DFT results

Co(0001) (clean surface), surface Co atom (bonded to 9 Co, and to N of the adsorbate; 0.2 Å above the adsorbate-free surface's top heavy atom; one of 2 alike) beside intact adsorbed benzotriazole, adsorbed at an areal density of 1.19/nm²; PBEsol ΔSCF on r2SCAN+rVV10 geometries (remark: its lab check passed, but had no case like this; about the mean of a spin-split line); core-level Co 2p3/2 binding-energy shift (relative to the substrate's own line): -0.15 eV